Calculated properties

1. ScZrGa (space group P4/nmm, #129): r2SCAN+D3(BJ)-ATM density of states within about 0.2 eV of the Fermi level 0.705 states/eV per atom
2. CeNiAs (space group P6$_3$/mmc, #194): PBEsol+SOC density of states within about 0.2 eV of the Fermi level 2.300 states/eV per atom, largest spin moment on one atom 0.553 μB, largest orbital moment on one atom, in size 0.353 μB
3. VNiGa (space group I4mm, #107), using the VRuGa cell parameters: HSE03 density of states within about 0.2 eV of the Fermi level 0.788 states/eV per atom, mean Fermi velocity 3.572 10⁵ m/s
4. SrZn$_2$AlSi (space group I4mm, #107): r²SCAN density of states within about 0.2 eV of the Fermi level 0.224 states/eV per atom, Drude plasma energy (mean over directions) 4.623 eV, Drude plasma energy (in the basal plane) 5.212 eV, Drude plasma energy (along c) 3.130 eV, resistivity times mean free path, ρλ (mean over directions) 20.70 10⁻¹⁶ Ω m², resistivity times mean free path, ρλ (in the basal plane) 16.91 10⁻¹⁶ Ω m²
5. SrPt2In2 (space group I4/mmm): HSEsol density of states within about 0.2 eV of the Fermi level 0.424 states/eV per atom
6. Au3Zn2 (space group I4/mmm): r²SCAN density of states within about 0.2 eV of the Fermi level 0.239 states/eV per atom
7. TiVC (space group P2$_1$/m, #11): GGA-PBEsol density of states within about 0.2 eV of the Fermi level 0.767 states/eV per atom, Drude plasma energy (mean over directions) 3.465 eV, resistivity times mean free path, ρλ (mean over directions) 11.22 10⁻¹⁶ Ω m²
8. PdNiTe$_4$ (space group P2/m, #10): rSCAN density of states within about 0.2 eV of the Fermi level 0.462 states/eV per atom
9. NbRh$_2$Al (space group Fm$\bar{3}$m, #225): r²SCAN density of states within about 0.2 eV of the Fermi level 1.213 states/eV per atom, mean Fermi velocity 2.189 10⁵ m/s
10. NiGa (space group Cmcm), on the lattice of NbGa: GGA-PBEsol density of states within about 0.2 eV of the Fermi level 0.770 states/eV per atom, mean Fermi velocity 4.690 10⁵ m/s
11. ordered LaTa$_{0.5}$Nb$_{1.5}$Au$_2$ (space group C222, #21), using the La$_2$TaNb$_3$Ir$_4$ cell parameters: HSEsol+SOC density of states within about 0.2 eV of the Fermi level 1.016 states/eV per atom
12. La4Al2O (space group I4/mmm), on the lattice of La4Ga2O: HSE03 density of states within about 0.2 eV of the Fermi level 0.627 states/eV per atom